First-principles data

Task: estimate the r2SCAN result for CaZn₇O₁₂ [Im-3] ((001) biaxial strain, ε = +3%).
Answer: mass density 5.433 g/cm³, mean nearest-neighbour distance 1.952 Å, minimum first-shell distance around Zn 1.892 Å, distance from Zn to its farthest first-shell neighbor 2.055 Å and lattice strain Δd/d0 of the (001) planes -3.177 %

Task: estimate the PBEsol result for MnIrCoSn [F-43m] (-1% uniaxial strain along [110]).
Answer: mass density 12.41 g/cm³, mean nearest-neighbour distance 2.633 Å, minimum first-shell distance around Mn 2.631 Å, distance from Mn to its farthest first-shell neighbor 2.655 Å and mean ε_trans 0.360 %

Q: What does rVV10 give for SnPbAs₂ [R3m]?
A: The mass density is 7.268 g/cm³, the mean nearest-neighbour distance is 2.944 Å, the length of lattice vector a is 4.104 Å, the lattice parameter c is 22.36 Å and the average Pb-site bond length (3 nearest neighbors) is 3.010 Å.

Q: What does r²SCAN+rVV10 give for ZrSn₂SSe₅ [P3m1]?
A: The mass density is 5.423 g/cm³, the mean nearest-neighbour distance is 2.678 Å, the length of lattice vector a is 3.796 Å, the lattice parameter c is 18.54 Å and the average Zr-site bond length (6 nearest neighbors) is 2.644 Å.